First-principles data

r2SCAN gives RhCu2Ga7 (P4/mnc) a calculated density of 7.79 g/cm^3, a decomposition energy ΔE_d (compound minus competing phases) of 28 meV atom⁻¹, an energy of cohesion of 3.52 eV/atom and a density of states at the Fermi level of 0.22 per eV per atom. r2SCAN+rVV10 gives ordered CdTe0.8S0.2 (P3m1) a calculated density of 5.63 g/cm^3, a decomposition energy ΔE_d (compound minus competing phases) of 33 meV atom⁻¹ and an energy of cohesion of 2.51 eV/atom. r2SCAN+rVV10 predicts that ordered Hf0.8Zr0.2C (I4/m) has a calculated density of 11.46 g/cm^3, a decomposition energy ΔE_d (compound minus competing phases) of 3 meV atom⁻¹, an energy of cohesion of 8.25 eV/atom and a density of states at the Fermi level of 0.12 per eV per atom. r2SCAN gives NiTi2O5 (Cmcm) a calculated density of 4.34 g/cm^3, a decomposition energy ΔE_d (compound minus competing phases) of 34 meV atom⁻¹ and an energy of cohesion of 6.28 eV/atom.